Computed values

Task: estimate the HSE06 on r²SCAN geometries result for an O atom (bonded to 1 Ga and 3 Zn; 2.89 Å from the defect) at an O vacancy (charge +2; the missing O was bonded to 1 Ga and 3 Zn; nearest metals Zn at 2.3 Å, Zn at 2.8 Å, Zn at 3.3 Å, Zn at 3.3 Å and Zn at 3.6 Å) in amorphous Ga-Zn oxide (Ga:Zn = 1:2) (remark: such values missed their lab check; a learned potential made the glass; includes a lasting rearrangement of the glass).
Answer: ¹⁷O C_Q 2.69 MHz

Task: estimate the LAK on r²SCAN geometries result for an O atom (bonded to 2 In and 1 Zn; 3.67 Å from the defect) at an O vacancy holding two H (charge +2; as one H on metal and a hydroxyl; the missing O was bonded to 1 In, 2 Ga and 1 Zn; nearest metals Ga at 1.8 Å, Ga at 2.3 Å, In at 2.4 Å, Zn at 2.8 Å and Ga at 3.4 Å) in amorphous oxide with a metal composition of In:Ga:Zn = 2:3:1 (remark: such values missed their lab check; a learned potential made the glass).
Answer: ¹⁷O C_Q 6.65 MHz

Task: estimate the LAK on r²SCAN geometries result for an O atom (bonded to 3 In and 1 Ga; 3.10 Å from the defect) at an O vacancy (charge +2; the missing O was bonded to 2 Ga; nearest metals Ga at 2.2 Å, Ga at 2.7 Å, Ga at 2.9 Å, In at 3.4 Å and In at 3.5 Å) in amorphous indium-gallium oxide (1:2 In:Ga) (remark: such values missed their lab check; a learned potential made the glass).
Answer: ¹⁷O C_Q -1.79 MHz

Task: estimate the r²SCAN result for an O atom (bonded to 1 Ga and 3 Zn; 3.29 Å from the defect) at interstitial H (charge -1; as a hydroxyl; nearest metals Zn at 2.5 Å, Ga at 2.5 Å, Zn at 2.5 Å, Ga at 2.7 Å and Zn at 3.0 Å) in amorphous oxide with a metal composition of In:Ga:Zn = 1:3:6 (remark: such values missed their lab check; a learned potential made the glass; metals trap two of the electrons, and in HSE06 such forms are almost never as stable as charge +1; includes a lasting rearrangement of the glass).
Answer: ¹⁷O C_Q 2.26 MHz and quadrupolar asymmetry 0.80

Task: estimate the LAK on r²SCAN geometries result for an O atom (bonded to 1 In and 3 Ga at 1.84 to 2.25 Å) in amorphous indium-gallium oxide (1:5 In:Ga) (undefected host, quenched structure no. 4) (remark: such values missed their lab check; a learned potential made the glass).
Answer: ¹⁷O C_Q 2.05 MHz

Q: What does LAK on r²SCAN geometries give for an O atom (bonded to 2 In and 1 Ga; 3.09 Å from the defect) at an O vacancy holding one H (charge -1; as H on metal; the missing O was bonded to 2 In and 2 Ga; nearest metals Ga at 1.7 Å, Ga at 1.9 Å, In at 2.9 Å, In at 3.4 Å and In at 3.4 Å) in amorphous oxide with a metal composition of In:Ga:Zn = 3:2:1 (remark: such values missed their lab check; a learned potential made the glass; it may ionize in a larger cell; metals trap two of the electrons, and in HSE06 such forms are almost never as stable as charge +1; includes a lasting rearrangement of the glass)?
A: The ¹⁷O C_Q is 4.49 MHz.

Task: estimate the r²SCAN result for an O atom (bonded to 3 In and 1 Ga; 2.88 Å from the defect) at an O vacancy holding two H (charge +2; as one H on metal and a hydroxyl; the missing O was bonded to 2 In and 2 Ga; nearest metals Ga at 1.8 Å, In at 2.4 Å, Ga at 2.4 Å, In at 2.4 Å and Ga at 3.4 Å) in amorphous indium-gallium oxide (3:1 In:Ga) (remark: such values missed their lab check; a learned potential made the glass; the sign means little, as η is near 1).
Answer: ¹⁷O C_Q 2.12 MHz and quadrupolar asymmetry 0.90

Task: estimate the r²SCAN with semicore states result for an O atom (bonded to 1 In and 3 Zn at 1.90 to 2.44 Å) in amorphous indium-zinc oxide (1:3 In:Zn) (undefected host, quenched structure no. 7) (remark: such values missed their lab check; a learned potential made the glass).
Answer: ¹⁷O C_Q 3.30 MHz

Q: What does LAK on r²SCAN geometries give for an O atom (bonded to 2 In, 1 Ga and 1 Zn; 3.20 Å from the defect) at an O vacancy holding one H (charge -1; as H on metal; the missing O was bonded to 3 In and 1 Zn; nearest metals In at 1.8 Å, In at 2.2 Å, Zn at 2.2 Å, In at 2.3 Å and Zn at 3.7 Å) in amorphous oxide with a metal composition of In:Ga:Zn = 2:1:2 (remark: such values missed their lab check; a learned potential made the glass; it may ionize in a larger cell; metals trap two of the electrons, and in HSE06 such forms are almost never as stable as charge +1)?
A: The ¹⁷O C_Q is 3.40 MHz.

Task: estimate the r²SCAN result for an O atom (bonded to 1 In and 2 Ga; 2.52 Å from the defect) at interstitial H (charge -1; as H on metal; nearest metals Zn at 1.8 Å, In at 2.0 Å, Zn at 2.6 Å, Ga at 2.8 Å and Ga at 2.9 Å) in amorphous oxide with a metal composition of In:Ga:Zn = 1:3:2 (remark: such values missed their lab check; a learned potential made the glass; usually not the lowest form at this charge).
Answer: ¹⁷O C_Q 4.72 MHz and quadrupolar asymmetry 0.12

Q: What does r²SCAN give for an O atom (bonded to 2 In and 2 Zn; 3.29 Å from the defect) at an O vacancy holding one H (charge -1; as H on metal; the missing O was bonded to 2 In and 2 Zn; nearest metals Zn at 1.8 Å, In at 1.8 Å, Zn at 2.3 Å, In at 2.3 Å and Zn at 3.3 Å) in amorphous In-Zn oxide (In:Zn = 2:1) (remark: such values missed their lab check; a learned potential made the glass; the structure isn't a minimum in HSE06; it may ionize in a larger cell; metals trap two of the electrons, and in HSE06 such forms are almost never as stable as charge +1; the sign means little, as η is near 1)?
A: The ¹⁷O C_Q is -1.04 MHz and the quadrupolar asymmetry is 0.93.

Task: estimate the HSE06 on r²SCAN geometries result for an O atom (bonded to 1 In and 3 Zn; 2.82 Å from the defect) at interstitial H (charge -1; as H on metal; nearest metals Zn at 1.6 Å, Zn at 1.9 Å, In at 2.0 Å, Zn at 2.2 Å and In at 3.4 Å) in amorphous oxide with a metal composition of In:Ga:Zn = 5:1:6 (remark: such values missed their lab check; a learned potential made the glass; usually not the lowest form at this charge).
Answer: ¹⁷O C_Q -1.39 MHz

Task: estimate the r²SCAN with semicore states result for an O atom (bonded to 2 Ga and 1 Zn at 1.82 to 2.03 Å) in amorphous Ga-Zn oxide (Ga:Zn = 1:1) (defect-free, quenched sample 7) (remark: such values missed their lab check; a learned potential made the glass).
Answer: ¹⁷O C_Q 5.78 MHz

Q: What does LAK on r²SCAN geometries give for an O atom (bonded to 3 Ga at 1.84 to 2.10 Å) in non-crystalline Ga₂O₃ (undefected host, quenched structure no. 8) (remark: such values missed their lab check; a learned potential made the glass)?
A: The ¹⁷O C_Q is 4.83 MHz.

Task: estimate the LAK on r²SCAN geometries result for an O atom (bonded to 2 In and 2 Zn; 2.79 Å from the defect) at an O vacancy holding one H (charge +1; as H on metal; the missing O was bonded to 1 In and 2 Ga; nearest metals Ga at 1.8 Å, In at 2.3 Å, Zn at 2.8 Å, Zn at 2.8 Å and Zn at 3.1 Å) in amorphous oxide with a metal composition of In:Ga:Zn = 1:2:1 (remark: such values missed their lab check; a learned potential made the glass; the sign means little, as η is near 1).
Answer: ¹⁷O C_Q -1.88 MHz

Q: What does LAK on r²SCAN geometries give for an O atom (bonded to 2 In and 2 Zn; 2.92 Å from the defect) at an O vacancy holding two H (charge 0; as two H on metals; the missing O was bonded to 1 Ga and 2 Zn; nearest metals Ga at 1.9 Å, Zn at 1.9 Å, Zn at 2.1 Å, Zn at 3.1 Å and Ga at 3.3 Å) in amorphous oxide with a metal composition of In:Ga:Zn = 1:1:2 (remark: such values missed their lab check; a learned potential made the glass)?
A: The ¹⁷O C_Q is -2.96 MHz.

Q: What does HSE06 on r²SCAN geometries give for an O atom (bonded to 3 Ga; 3.99 Å from the defect) at an O vacancy (charge 0; the missing O was bonded to 3 Ga; nearest metals Ga at 1.3 Å, Ga at 1.4 Å, Ga at 3.0 Å, Ga at 3.2 Å and Ga at 3.5 Å) in amorphous gallium-zinc oxide (5:1 Ga:Zn) (remark: such values missed their lab check; a learned potential made the glass; includes a lasting rearrangement of the glass)?
A: The ¹⁷O C_Q is 6.20 MHz.

Q: What does HSE06 on r²SCAN geometries give for an O atom (bonded to 1 In and 3 Zn; to 1 In and 2 Zn without the defect; 3.19 Å from the defect) at interstitial H (charge +1; as a hydroxyl; nearest metals Zn at 2.5 Å, Zn at 2.6 Å, Zn at 2.6 Å, In at 2.6 Å and In at 2.8 Å) in amorphous In-Zn oxide (In:Zn = 1:1) (remark: such values missed their lab check; a learned potential made the glass; the sign means little, as η is near 1)?
A: The ¹⁷O C_Q is -3.90 MHz.

Task: estimate the HSE06 on r²SCAN geometries result for an O atom (bonded to 2 In and 2 Zn; 2.62 Å from the defect) at interstitial H (charge +1; as a hydroxyl; nearest metals Zn at 2.4 Å, Zn at 2.5 Å, Zn at 2.5 Å, Zn at 2.6 Å and In at 2.7 Å) in amorphous In-Zn oxide (In:Zn = 1:5) (remark: such values missed their lab check; a learned potential made the glass).
Answer: ¹⁷O C_Q 3.09 MHz

Task: estimate the LAK on r²SCAN geometries result for an O atom (bonded to 2 In and 1 Ga at 1.79 to 2.14 Å) in amorphous oxide with a metal composition of In:Ga:Zn = 4:1:1 (undefected host, quenched structure no. 6) (remark: such values missed their lab check; a learned potential made the glass).
Answer: ¹⁷O C_Q 4.94 MHz

Q: What does r²SCAN with semicore states give for an O atom (bonded to 3 Ga at 1.82 to 2.03 Å) in amorphous gallium-zinc oxide (2:1 Ga:Zn) (undefected host, quenched structure no. 7) (remark: such values missed their lab check; a learned potential made the glass)?
A: The ¹⁷O C_Q is 5.10 MHz.

Task: estimate the LAK on r²SCAN geometries result for an O atom (bonded to 2 In, 1 Ga and 1 Zn; 3.07 Å from the defect) at an O vacancy (charge +2; the missing O was bonded to 1 In and 2 Ga; nearest metals Ga at 2.0 Å, In at 2.1 Å, In at 2.8 Å, Ga at 3.0 Å and Ga at 3.1 Å) in a-InGaZnO₄ model prepared by cooling at 270 K/ps (remark: such values missed their lab check; a learned potential made the glass).
Answer: ¹⁷O C_Q 3.71 MHz

Q: What does LAK on r²SCAN geometries give for an O atom (bonded to 2 In and 1 Zn at 1.93 to 2.14 Å) in amorphous indium-zinc oxide (5:1 In:Zn) (undefected host, quenched structure no. 4) (remark: such values missed their lab check; a learned potential made the glass)?
A: The ¹⁷O C_Q is 1.65 MHz.

Task: estimate the r²SCAN with semicore states result for an O atom (bonded to 2 Ga and 1 Zn at 1.82 to 1.94 Å) in amorphous oxide with a metal composition of In:Ga:Zn = 1:4:1 (undefected host, quenched structure no. 6) (remark: such values missed their lab check; a learned potential made the glass).
Answer: ¹⁷O C_Q 5.52 MHz